{"formula": "In2Al3As3P2", "sg": "Imm2", "xc": "PBE+D3", "remark": "doubtful: it includes the strain energy of another functional's geometry", "ΔE_mix vs. Imm2 In2Al3P5 and Imm2 In2Al3As5 [meV/atom]": 2.670}